DFT results

## C<sub>18</sub>H<sub>10</sub>O<sub>2</sub> (space group P2<sub>1</sub>/c, monoclinic)
rVV10 results
E<sub>f</sub>: -0.16 eV/atom

## CoNb<sub>2</sub> (space group I4/mcm, tetragonal)
GGA-PBEsol results
D(E) averaged from about 0.2 eV below to about 0.2 eV above E<sub>F</sub>: 0.881 states/eV per atom